MEAM (force field) run on Pt2Mo-type Ni2V, (110) surface plane, 10.2 Å thick layer finished: surface formation energy = 2.0 J/m²
DFT (PBEsol) run on anatase-type ZrO2, (110) surface plane, 8.5 Å thick layer finished: surface formation energy = 1.5 J/m² [experiment: ZrO2 (monoclinic, P21/c): mean surface energy = 3.4 J/m² (surface enthalpy, anhydrous surface, averaged over facets, calorimetry on nanoparticles)]
optB86b-vdW run on SiC [Ama2], (100) surface, 7.2 Å film (remark: doubtful: it includes the strain energy of another functional's geometry) finished: surface formation energy = 0.8 J/m² [experiment: SiC (phase not stated): mean surface energy = 2.8 J/m² (ceramic)]
DFT (LDA) run on marcasite-type RuSb2 [Pnnm], (010) surface, 6.7 Å film (remark: doubtful: it includes the strain energy of another functional's geometry) finished: surface formation energy = 1.4 J/m²
PET-OMAD-S (machine-learned potential) run on cubic ZnS, (110) surface plane, 11.4 Å thick layer finished: surface formation energy = 0.5 J/m²
WC run on monoclinic ordered NbAs0.5P0.5 [Pc], (010) surface plane, 4.8 Å thick layer (remark: doubtful: it includes the strain energy of another functional's geometry) finished: surface formation energy = 1.9 J/m²
MACE-MPA-0 (machine-learned potential) run on Rh3Ni2 [C2/m], (100) surface, 11.3 Å film finished: surface formation energy = 2.1 J/m²
WC run on tetragonal CuTi2 [I4/mmm], (001) surface plane, 21.2 Å thick layer (remark: doubtful: it includes the strain energy of another functional's geometry) finished: surface formation energy = 2.8 J/m²
DFT (LDA) run on Fe3Al [Fm-3m], (110) surface, 4.0 Å film (remark: doubtful: it includes the strain energy of another functional's geometry) finished: surface formation energy = 2.8 J/m²
TPSS run on tetragonal ordered InP0.6As0.4 [I-4m2], (100) surface plane, 6.4 Å thick layer (remark: doubtful: it includes the strain energy of another functional's geometry) finished: surface formation energy = 0.6 J/m²
DFT (PBEsol) run on orthorhombic Al2TaTi [Pmmm], (110) surface plane, 4.6 Å thick layer finished: surface formation energy = 2.0 J/m²
DFT (PBEsol) run on orthorhombic NiPdPtFe3 [Amm2], (010) surface plane, 5.5 Å thick layer finished: surface formation energy = 2.5 J/m²